Computed values

[DFT (r2SCAN)] AgAlS2 (Pna21), at 6 GPa: lattice parameter a = 6.339 angstrom, lattice constant b = 7.829 angstrom, cell length c = 6.366 angstrom, crystal density = 4.183 g/cm3, mean nearest-neighbour distance = 2.272 angstrom, shortest S–neighbor distance in the first coordination shell = 2.210 angstrom; vs experiment: AgAlS2 (chalcopyrite, I-42d) at ambient pressure: density 3.94 g/cm³
[DFT (r2SCAN)] HfNi2Si2 (I4/mmm): lattice parameter a = 3.723 angstrom, cell length c = 9.624 angstrom, crystal density = 8.762 g/cm3, mean nearest-neighbour distance = 2.371 angstrom
[DFT (r2SCAN)] Y2O3 (Pbcn), at 10 GPa: lattice parameter a = 8.152 angstrom, lattice constant b = 5.662 angstrom, cell length c = 5.772 angstrom, crystal density = 5.630 g/cm3, mean nearest-neighbour distance = 2.199 angstrom, shortest Y–neighbor distance in the first coordination shell = 2.197 angstrom; vs experiment: Y2O3 (cubic, Ia-3) at ambient pressure: density 5.03 g/cm³ (theoretical density)
[DFT (r2SCAN)] orthorhombic Al2Ga3P3Sb2 (Imm2), -1% biaxial strain in the (001) plane: lattice parameter a = 4.014 angstrom, lattice constant b = 20.14 angstrom, cell length c = 5.747 angstrom, crystal density = 4.286 g/cm3, mean nearest-neighbour distance = 2.410 angstrom, shortest Sb–neighbor distance in the first coordination shell = 2.578 angstrom
[rVV10] monoclinic ordered Zr0.5Ti0.5Te2 (C2/m), -1.2% uniaxial strain along [100]: lattice parameter a = 14.79 angstrom, lattice constant b = 3.922 angstrom, cell length c = 6.828 angstrom, crystal density = 6.087 g/cm3, mean nearest-neighbour distance = 2.843 angstrom, shortest Zr–neighbor distance in the first coordination shell = 2.909 angstrom
[HSE06+D3] triclinic AsBrCl2 (P1), at 2 GPa: lattice parameter a = 4.075 angstrom, lattice constant b = 5.369 angstrom, cell length c = 6.101 angstrom, crystal density = 3.324 g/cm3, mean nearest-neighbour distance = 2.226 angstrom, shortest As–neighbor distance in the first coordination shell = 2.186 angstrom
[DFT (r2SCAN)] Zn2GaAl (C2/m): lattice parameter a = 9.346 angstrom, lattice constant b = 2.807 angstrom, cell length c = 4.789 angstrom, crystal density = 6.100 g/cm3, mean nearest-neighbour distance = 2.759 angstrom, cell angle beta (conventional cell) = 99.68 deg
[DFT (r2SCAN)] rhombohedral CdMgSSe (R3m): lattice parameter a = 4.175 angstrom, cell length c = 40.89 angstrom, crystal density = 3.998 g/cm3, mean nearest-neighbour distance = 2.517 angstrom, shortest Cd–neighbor distance in the first coordination shell = 2.554 angstrom, distance from Cd to its farthest first-shell neighbor = 2.648 angstrom
[DFT (r2SCAN)] Ge7C (Pm): lattice parameter a = 6.288 angstrom, lattice constant b = 3.802 angstrom, cell length c = 6.625 angstrom, crystal density = 5.456 g/cm3, mean nearest-neighbour distance = 2.232 angstrom, cell angle beta (conventional cell) = 90.25 deg
[DFT (r2SCAN)] trigonal Cl6GeRbSc (P312): lattice parameter a = 6.740 angstrom, cell length c = 7.215 angstrom, crystal density = 2.433 g/cm3, mean nearest-neighbour distance = 2.607 angstrom, average bond length from Cl to its 2 closest atoms = 2.580 angstrom
[DFT-PBEsol] orthorhombic intermetallic ZrCoNiGa (Imm2): lattice parameter a = 4.247 angstrom, lattice constant b = 4.247 angstrom, cell length c = 6.005 angstrom, crystal density = 8.542 g/cm3, mean nearest-neighbour distance = 2.600 angstrom, average bond length from Zr to its 8 closest atoms = 2.601 angstrom
[DFT (r2SCAN)] orthorhombic Be2N3Sb (Cmc2_1), at 10 GPa: lattice parameter a = 8.928 angstrom, lattice constant b = 5.108 angstrom, cell length c = 4.834 angstrom, crystal density = 5.478 g/cm3, mean nearest-neighbour distance = 1.765 angstrom, Sb-site bond length averaged over the 4 nearest neighbours = 1.978 angstrom